Calculated properties

crystal  symmetry  system  theory  remark  result
Zr2Ta2CoIrSi4  C222  -  DFT-r2SCAN  -  density of states within about 0.2 eV of the Fermi level 0.740 states/eV per atom; spin polarisation near the Fermi level 2.62 %; largest spin moment on one atom 1.435 μB
orthorhombic Bi2S3  -  +1.5% biaxial strain in the (100) plane  r²SCAN+D3(BJ)  without LO-TO splitting  highest zone-center phonon frequency 305 cm-1
Na2Ag2TiS4  C222  -  DFT-HSE06  -  formation energy -0.97 eV/atom
Pb6SSeTe4  P3m1  -  vdW-DF-cx  -  theoretical band gap 0.65 eV